Calculated properties

AlBiIn2S6 in C2/c / r2SCAN+rVV10 shifted to the HSE06 gap / n(0): 2.59 / optical dielectric constant: 6.70 / 589 nm refractive index: 2.82 / Δn (long-wavelength limit): 0.132 / Δn at 589 nm: 0.188 / direct absorption onset at α = 1 μm⁻¹: 2.80 eV